DFT results

HISS run on O vacancy defect near the interface of an amorphous SiO2 film with a β-Ga2O3(010) substrate, 0.9 Å into β-Ga2O3 from interface 1, site bonded to 3 Ga (remark: one site in one model; a metastable level in HSE06; the same calculation in HSE06 missed its lab check) finished: thermodynamic transition level ε(+2/+1) relative to the β-Ga2O3 VBM = 3.81 eV, thermodynamic transition level ε(+1/0) relative to the β-Ga2O3 VBM = 3.34 eV